We ran LAK on HfCuSi$_{2}$ (space group P4/nmm) (r2SCAN-optimized geometry) and found that its ⟨v$_{F}$⟩ is 6.44 ×10⁵ m/s.

We ran r2SCAN on A15 Mo$_{3}$Al (space group Pm$\bar{3}$n) (r2SCAN-optimized geometry) and found that its ⟨v$_{F}$⟩ is 5.21 ×10⁵ m/s.

We ran r2SCAN on Hf$_{3}$Au$_{2}$Al (space group Fd$\bar{3}$m) (r2SCAN-optimized geometry) and found that its ⟨v$_{F}$⟩ is 2.46 ×10⁵ m/s.

When LuPtP (space group P-6m2) (r2SCAN structure) is calculated with PBEsol (remark: the lattice has imaginary phonons at 295 K in one or more functionals), the ⟨v$_{F}$⟩ is 6.83 ×10⁵ m/s.

When SrNiIn$_{4}$ (space group Cmcm) (r²SCAN geometry, a < c < b setting) is calculated with HSE06, the ⟨v$_{F}$⟩ is 9.41 ×10⁵ m/s.

When LuRh3C (space group Pm-3m) (r2SCAN structure) is calculated with PBEsol, the ⟨v$_{F}$⟩ is 4.87 ×10⁵ m/s.

When 211 MAX phase Nb$_{2}$AlC (r2SCAN-optimized geometry) is calculated with HSE06, the ⟨v$_{F}$⟩ is 6.95 ×10⁵ m/s.

We ran PBEsol on LuPdSn (space group P-62m) (r2SCAN structure) and found that its ⟨v$_{F}$⟩ is 5.30 ×10⁵ m/s.